First-principles data

The band of the antisymmetric Si-H stretch of SiH2 bonded to two Si (one mode per cell) at the reacting site before the step SiH2* → Si* + H2(g) (bridging the two atoms of one dimer (Si and Si)) on otherwise clean Si(001)-2×1 (2.4 nm² cell) was studied in r2SCAN+rVV10, where its mean bond distance of the stretching bonds equals 1.482 Å and its Cartesian harmonic force constant k coupling the two atoms along their bond equals 17.0 eV/Å².
The band of the antisymmetric C-H stretch of CH3 bonded to N (the lower in wavenumber of 2 such; 3 modes per cell) at the reacting site after the step N-H* + Hf(NEtMe)4 → N-Hf(NEtMe)3* + HNEtMe on SiO<sub>2</sub>(101) (α-cristobalite, 4.9 NH<sub>2</sub>/nm²) (supercell cross-section 1.6 nm²) was studied in r2SCAN+rVV10 (remark: one of several forms of this termination; the product may have lower forms), where its mean bond distance of the stretching bonds equals 1.102 Å and its Cartesian harmonic force constant k coupling the two atoms along their bond equals 27.1 eV/Å².